DFT results

[rev-vdW-DF2] the reaction CH3CH2C(O)CHCHCHCH* + O* → CH3CH2C(O)CHCHCCH* + OH* on Mo(110) (remark: not checked against measurements): reaction energy (each species adsorbed separately) = 0.45 eV
[r²SCAN+rVV10] clean Ru(0001), reaction AlMe3 → C3H8Al* + H* (by C-H scission; AlMe3 = trimethylaluminium) at a full inhibitor layer of acetic acid (bound by AcOH → C2H3O2* + ½ H2; 7.6 per nm²), less one molecule per cell,, 1.57 nm² surface unit cell (remark: not checked against measurements; the inhibitors move aside, over an unknown barrier): reaction energy (from the separated reactants to the adsorbed products) = -1.17 eV
[r²SCAN+rVV10] OH-terminated amorphous SiO₂ (4.1 OH nm⁻²), reaction O-H* + Mo(MeCp)(CO)2(NO) → O-Mo(CO)2(NO)* + MeCpH (Mo(MeCp)(CO)2(NO) = dicarbonyl(methylcyclopentadienyl)(nitrosyl)molybdenum), 1.45 nm² surface unit cell (remark: not checked against measurements; one patch of a glass that a learned potential made; the slab has a lower form): reaction energy (from the separated reactants to the adsorbed products) = -0.44 eV, reaction energy (from the separated reactants to the separated products) = 0.56 eV, desorption energy of the gaseous product = 1.00 eV
[RPBE//rev-vdW-DF2] the reaction CHCHCCHC* → CHCCHC* + CH* on Co(0001) (remark: not checked against measurements): reaction energy (each species adsorbed separately) = 0.17 eV
[optB88-vdW//rev-vdW-DF2] breakdown of Al(C₂H₅)₂ already adsorbed on Al-terminated θ-CuAl₂(001) into co-products Al(C₂H₅)* and C₂H₅* (remark: this method puts whole depositions too far uphill): reaction energy (each species adsorbed separately) = -0.22 eV
[optB88-vdW//rev-vdW-DF2] bond scission of adsorbed CH₃CHCH₂ that gives CH₂CHCH₂* and H* on rhodium (111) (remark: not checked against measurements): reaction energy (each species adsorbed separately) = -0.31 eV
[rev-vdW-DF2] elementary step SiBr₃I* → SiBr₃* + I* on Si-terminated MoSi₂(101̄1) (hexagonal phase) (remark: not checked against measurements; the surface itself rearranges): reaction energy (each species adsorbed separately) = -1.22 eV
[optB88-vdW//rev-vdW-DF2] C6* (chain) → CCCCC* + C* on Ir(111), chain-C6: a chain of bare carbon atoms (remark: not checked against measurements): reaction energy (each species adsorbed separately) = 0.09 eV
[r²SCAN+rVV10//rev-vdW-DF2] MoN(CO)₂* → MoN(CO)* + CO* on the Mo/N-terminated β-Mo₂N(001) surface (remark: this method puts whole depositions too far uphill): reaction energy (each species adsorbed separately) = 0.39 eV